{"compound": "C at the asymmetric 35.4° grain boundary (1 -4 1)/(-11 -4 5) (Σ27) in fcc Cu", "system": "lowest arrangement found, 9.83 solute atoms per nm²", "method": "PBEsol + Landauer transport", "remark": "the same calculation in r2SCAN missed its lab check on pure metals' clean boundaries; the solute changed the boundary's structure; a lower structure may exist", "increase in resistance-area product over the clean boundary [fΩ m²]": 0.498, "AR [fΩ m²]": 0.665, "average probability of electron reflection [%]": 43.0, "ballistic Landauer conductance per unit area [×10¹⁵ S/m²]": 0.6461}
{"compound": "oxygen-containing Σ = 3 (111)[1-10] symmetrical tilt (coherent twin) boundary in face-centred cubic Rh", "system": "interstitial, 3.2 solute atoms/nm²", "method": "r2SCAN + Landauer transport", "remark": "this method missed its lab check on pure metals' clean boundaries; the solute hardly binds there; the solute's site lies off the boundary plane; may not be converged", "increase in resistance-area product over the clean boundary [fΩ m²]": 0.213, "AR [fΩ m²]": 0.287, "average probability of electron reflection [%]": 38.8, "ballistic Landauer conductance per unit area [×10¹⁵ S/m²]": 1.354}
{"compound": "interstitial O at the asymmetric 61.9° grain boundary (1 -5 5)/(-7 -1 1) (Σ17) in bcc Mo", "system": "site ranked 26 of 60 from the most stable by a learned potential, 0.71 solute atoms per nm²", "method": "LAK + Landauer transport", "remark": "the same calculation in r2SCAN missed its lab check on pure metals' clean boundaries", "increase in resistance-area product over the clean boundary [fΩ m²]": 0.075, "AR [fΩ m²]": 1.10, "average probability that an electron coming from the (1 -5 5) grain is reflected [%]": 54.9, "average probability that an electron coming from the (-7 -1 1) grain is reflected [%]": 57.4, "ballistic Landauer conductance per unit area [×10¹⁵ S/m²]": 0.5105}
{"compound": "interstitial B at the Σ5 (310)[001] symmetric tilt grain boundary in fluorite CoSi2", "system": "segregant areal density 1.12 nm^-2", "method": "r2SCAN + Landauer transport", "remark": "this method missed its lab check on pure metals' clean boundaries; a lower structure may exist; may not be converged", "increase in resistance-area product over the clean boundary [fΩ m²]": 0.44, "AR [fΩ m²]": 2.79, "average probability of electron reflection [%]": 68.9, "ballistic Landauer conductance per unit area [×10¹⁵ S/m²]": 0.2470}
{"compound": "Cl substituting for Al at the Σ5 (210)[001] symmetric tilt grain boundary in L12 Al3Sc", "system": "segregant areal density 0.89 nm^-2", "method": "LAK + Landauer transport", "remark": "the same calculation in r2SCAN missed its lab check on pure metals' clean boundaries", "increase in resistance-area product over the clean boundary [fΩ m²]": 0.23, "AR [fΩ m²]": 1.80, "average probability of electron reflection [%]": 50.8, "ballistic Landauer conductance per unit area [×10¹⁵ S/m²]": 0.2827}
{"compound": "interstitial F at the Σ7 (321)[-111] symmetric tilt grain boundary in CsCl-type NiAl", "system": "1.09 solute atoms per nm²", "method": "r2SCAN + Landauer transport", "remark": "this method missed its lab check on pure metals' clean boundaries; may not be converged", "increase in resistance-area product over the clean boundary [fΩ m²]": 0.104, "AR [fΩ m²]": 0.843, "average probability of electron reflection [%]": 46.8, "ballistic Landauer conductance per unit area [×10¹⁵ S/m²]": 0.5551}
{"compound": "O at the (10-13)[1-210] symmetric tilt grain boundary in hcp Ru", "system": "interstitial, 1.5 solute atoms per nm²", "method": "PBEsol + Landauer transport", "remark": "the same calculation in r2SCAN missed its lab check on pure metals' clean boundaries; may not be converged", "increase in resistance-area product over the clean boundary [fΩ m²]": 0.056, "AR [fΩ m²]": 0.377, "average probability of electron reflection [%]": 39.7, "ballistic Landauer conductance per unit area [×10¹⁵ S/m²]": 1.055}
{"compound": "C at the Σ5 (310)[001] symmetric tilt grain boundary of Ir (fcc)", "system": "interstitial, 1.07 solute atoms/nm²", "method": "PBEsol + Landauer transport", "remark": "the same calculation in r2SCAN missed its lab check on pure metals' clean boundaries; may not be converged", "increase in resistance-area product over the clean boundary [fΩ m²]": -0.014, "AR [fΩ m²]": 0.770, "average probability of electron reflection [%]": 61.3, "ballistic Landauer conductance per unit area [×10¹⁵ S/m²]": 0.7959}